Calculated properties

compound, space group, system, theory, result, experimental value
Zn3BeS4, No. 215, -, r2SCAN meta-GGA, energy of formation -1.04 eV/atom, -
kyanite (Al2SiO5), -, "Ag on the Al site (Ag_Al) (site 4 of 4), 1 of 8 replaced", SevenNet-l3i5+D3(BJ) (machine-learned potential), substitution energy 9.48 eV, -
SrPt2CuGa, I-4m2, "(100) surface, 4.2 Å film", PBEsol+SOC, surface energy 1.15 J/m2, -
cinnabar-type CdTe, P3121, "Mn substituting for Cd, 1 in 12", HSE06 hybrid DFT, calculated widest gap near the Fermi level 0.886 eV; calculated gap between filled and empty levels 0.886 eV; net spin moment of the cell 5 μB; largest spin moment on one atom 4.643 μB, undoped CdTe (F-43m): band gap 1.45 eV (298 K)
InBa3S4Cl, No. 140, "neutral missing S atom (v_S), 36-atom supercell", RS-DDH, calculated widest gap near the Fermi level 3.378 eV; calculated gap between filled and empty levels 3.378 eV, -
GaP (gallium(III) phosphide), No. 136, "(001) surface, t_film = 7.7 Å", GGA-PBEsol, surface energy 0.77 J/m2, "GaP (zinc-blende, F-43m): surface energy 1.9 J/m² ((110) face)"
Ag2K2GeSe4, No. 70, "(010) surface, t_film = 10.2 Å", DFT-LDA, ionization energy 5.40 eV, -
CuBaPS4, No. 82, "(100) surface, t_film = 16.9 Å", HISS, electron affinity 2.29 eV, -